Computed values

Formula  Space group  Method  Remark  Average distance from the Hf site to its first coordination shell [Å]
monoclinic HfZnO3  Cm  PBE  -  2.072
tetragonal Hf2ZrPb3O9  P4mm  PBEsol  doubtful: the result may have an error that comes from the set-up or the analysis  2.041